DFT results

We ran r2SCAN on HSE06 geometries on Nb on Ge's site in diamond-cubic Ge in Fd-3m (at the measured lattice, charge -1, spin 1, about Td symmetry, nucleus: Nb with 4 Ge at 2.53 Å, part of the defect and with the most spin) (remark: a mean over unlike nuclei or directions) and found that its net spin on the atom (in its Voronoi cell) is 1.542 electrons.
We ran DFT-HSE06 on a W_Hf-Mg_Hf pair in ordered Hf0.5Zr0.5O2 in Pc, no. 7 (polar orthorhombic phase, Hf and Zr in alternate (001) planes, charge -2, spin 1, about C1 symmetry, nucleus: Mg with 6 O at 2.07 to 2.30 Å, part of the defect, 3.57 Å from the atom with the most spin) and found that its net spin on the atom (in its Voronoi cell) is 0.003 electrons and its net s spin on the atom (in its PAW sphere) is 0.001 electrons.
When a Ti_Si-O_C pair in 4H-SiC in P63mc, no. 186 (4H polytype, charge -1, spin 1/2, on the hexagonal site of C and the quasi-cubic site of Si, about Cs symmetry, nucleus: Si with 4 C at 1.84 to 1.89 Å, 3.32 Å from the atom with the most spin, mean of 2 alike) is calculated with DFT-HSE06, the net spin on the atom (in its Voronoi cell) is 0.007 electrons, the net s spin on the atom (in its PAW sphere) is 0.002 electrons and the net p spin on the atom (in its PAW sphere) is 0.003 electrons.
When a Si_Y center in cubic Y2O3 in Ia-3, no. 206 (charge +2, spin 1/2, on the Y site with 6 O at a mean 2.28 Å, about C1 symmetry, nucleus: Y with 6 O at 2.21 to 2.53 Å, 2.34 Å from the atom with the most spin) is calculated with DD-PBE0 on HSE06 geometries, the net spin on the atom (in its Voronoi cell) is -0.006 electrons.
We ran r2SCAN on HSE06 geometries on Ti on Zr's site next to a vacancy of O in monoclinic ZrO2 in P21/c (charge 0, spin 1, on the O site with 3 Zr at a mean 2.09 Å, about C1 symmetry, nucleus: Zr with 6 O at 2.04 to 2.16 Å, 4.14 Å from the atom with the most spin) and found that its net spin on the atom (in its Voronoi cell) is 0.145 electrons.
We ran DD-PBE0 on HSE06 geometries on F on O's site next to F on O's site in HfO2 in Pca21 (charge -1, spin 1/2, on the O site with 3 Hf at a mean 2.10 Å and the O site with 4 Hf at a mean 2.18 Å, about C1 symmetry, nucleus: Hf with 7 O at 2.03 to 2.27 Å, 5.87 Å from the atom with the most spin) (remark: this charge is never the stable one; the electron may be partly the host's own) and found that its net spin on the atom (in its Voronoi cell) is 0.003 electrons.
When Sr on La's site next to interstitial H in hexagonal La2O3 in P-3m1 (charge -1, spin 1/2, about Cs symmetry, nucleus: La with 7 O at 2.32 to 2.77 Å, 4.78 Å from the atom with the most spin, mean of 2 alike) is calculated with r2SCAN on HSE06 geometries (remark: this charge is never the stable one), the net spin on the atom (in its Voronoi cell) is 0.005 electrons.
When an Y_Al-Hf_Al pair in alpha-Al2O3 in R-3c, no. 167 (charge 0, spin 1/2, about C3 symmetry, nucleus: O with 3 Al at 1.84 to 1.98 Å and 1 Hf at 2.04 Å, 2.04 Å from the atom with the most spin, mean of 3 alike) is calculated with r2SCAN on HSE06 geometries, the net spin on the atom (in its Voronoi cell) is 0.030 electrons.
When Cr on Sn's site in rutile SnO2 in P42/mnm (charge +1, spin 1/2, about D2h symmetry, nucleus: Cr with 6 O at 1.89 to 1.90 Å, part of the defect and with the most spin) is calculated with r2SCAN on HSE06 geometries (remark: the ground state is unsure), the net spin on the atom (in its Voronoi cell) is 1.274 electrons.
We ran r2SCAN on HSE06 geometries on an Y_Zr-N_O pair in zircon-type ZrSiO4 (charge 0, spin 1, about Cs symmetry, nucleus: Y with 7 O at 2.20 to 2.38 Å and 1 N at 2.69 Å, part of the defect, 2.69 Å from the atom with the most spin) and found that its net spin on the atom (in its Voronoi cell) is 0.012 electrons.
When a Nb_Si center in β-Si3N4 in P63/m, no. 176 (charge 0, spin 1/2, about Cs symmetry, nucleus: Nb with 5 N at 1.94 to 2.76 Å, part of the defect and with the most spin) is calculated with DFT-HSE06, the net spin on the atom (in its Voronoi cell) is 0.716 electrons, the net s spin on the atom (in its PAW sphere) is 0.006 electrons, the net p spin on the atom (in its PAW sphere) is 0.006 electrons and the net d spin on the atom (in its PAW sphere) is 0.686 electrons.
We ran DD-PBE0 on HSE06 geometries on an Ir_Si center in zinc-blende Si0.5Ge0.5 in F-43m, no. 216 (an ordered alloy, charge 0, spin 1/2, about C3v symmetry, nucleus: Ge with 4 Si at 2.40 to 2.41 Å, 6.13 Å from the atom with the most spin, mean of 3 alike) and found that its net spin on the atom (in its Voronoi cell) is 0.017 electrons.